DFT results

Q: What does r2SCAN on r2SCAN+rVV10 geometries give for a free-standing (11-20) film of 5 cation layers cut from wurtzite (P63mc) ZnO (bare) (remark: not checked against measurements)?
A: The specific surface energy (mean of both faces) is 1.2 J m⁻², the energy relative to bulk wurtzite (P63mc) is 425.7 meV per cation and the magnitude of the vacuum-level offset between the two faces is 0.00 eV.

Q: What does r2SCAN give for L12 Pt3Y?
A: The unit-cell edge length a is 4.097 Å.
As measured, it has a = 4.075 Å (ordered Cu3Au type).

Task: estimate the BEEF-vdW on rescaled rev-vdW-DF2 geometries result for the Pt_Ru defect 1.3 Å beneath the Al-terminated (100) surface of RuAl (remark: the same calculation in rev-vdW-DF2 missed its lab check on pure metals).
Answer: energy to replace one ruthenium atom with platinum using the elemental solids as reservoirs -0.76 eV and solute segregation energy (zero at the corresponding site 4.3 Å deep, negative where this site is more stable) 0.49 eV

Q: What does scalar-relativistic r2SCAN give for the S + Fe system (two neutral atoms in free space) (lowest electronic state found)?
A: The HOMO energy at 1.8 Å is -4.93 eV.

Task: estimate the r2SCAN + Boltzmann transport with a constant relaxation time result for tetragonal CaGa4 intermetallic (space group I4/mmm, no. 139) (r2SCAN structure) (remark: this method missed its lab check on Hall coefficients for a constant mean free path; so anisotropic that a polycrystal's value can lie far from the mean).
Answer: weak-field ordinary Hall coefficient at 295 K with the magnetic field along the a axis 1.78 ×10⁻¹⁰ m³/C, initial slope dρ_H/dB of the ordinary Hall resistivity at 295 K for B ∥ c (negative if electron-like) 4.81 ×10⁻¹⁰ m³/C and ordinary RH at 295 K (low-field limit, directional average, negative if electron-like) 2.79 ×10⁻¹⁰ m³/C

Q: What does RPBE//rev-vdW-DF2 give for the dissociation of adsorbed SiCl into adsorbed Cl and adsorbed Si on the Si-terminated NiSi2(111) surface (remark: not checked against measurements)?
A: The ΔEr (each adsorbed species calculated separately) is -0.55 eV.

Task: estimate the r2SCAN result for diffusion of Al-site Zr via Al vacancies in fcc Al (path: the lowest for long-range travel) (remark: the same calculation in PBEsol missed its lab check).
Answer: migration volume ΔVm = ∂Em/∂P -1.9 Å³, lowest slope of migration energy vs. tensile biaxial strain in the (111) plane among hop orientations -3 meV/%, biaxial strain sensitivity of the activation energy for migration, (111) plane, tension positive, signed maximum over orientations 29 meV/%, minimum strain derivative of the migration barrier over orientations, uniaxial stress along [100] (tensile strain positive) -86 meV/% and maximum strain derivative of the migration barrier over orientations, uniaxial stress along [100] (tensile strain positive) 48 meV/%

Task: estimate the ωB97M-V//ωB97X-D3(BJ) result for gaseous GeF(dmamp) (name: (1-dimethylamino-2-methyl-2-propoxo)fluorogermanium) (remark: not checked against measurements; the ion is at best metastable).
Answer: vertical detachment energy of the isomerized anion 0.82 eV